Simulation summary

Task: estimate the dielectric-dependent range-separated hybrid r²SCAN result for an adatom of H on free-standing monolayer WS2 (2H) under 4% biaxial tension.
Answer: stable charge state at midgap Fermi level 1 e, most positive stable charge state 1 e and minimum stable defect charge q$_{min}$ 0.00 e

Task: estimate the r²SCAN+rVV10 result for substitutional defect Pd_S in an unsupported 2H-MoS$_2$ sheet one monolayer thick.
Answer: stable charge state at midgap Fermi level 0.00 e

Q: What does HSE06 give for H-adatom-decorated Nb_W in isolated 1L 2H-WSe$_2$ (remark: a charge is only barely stable)?
A: The stable charge state at midgap Fermi level is 0.00 e, the most positive stable charge state is 0.00 e and the minimum stable defect charge q$_{min}$ is -1 e.

Q: What does r²SCAN+rVV10 give for the N_Se–V_Se complex with the vacancy across the layer in free-standing monolayer 2H-MoSe$_2$?
A: The stable charge state at midgap Fermi level is 0.00 e.

Task: estimate the r²SCAN+rVV10 result for H-adatom-decorated Nb_Mo in isolated 1L 2H-MoTe$_2$.
Answer: stable charge state at midgap Fermi level 0.00 e

Task: estimate the dielectric-dependent range-separated hybrid r²SCAN result for substitutional point defect Al_N in an unsupported h-BN monolayer (remark: a further charge may be stable).
Answer: stable charge state at midgap Fermi level 0.00 e, most positive stable charge state 1 e and minimum stable defect charge q$_{min}$ -1 e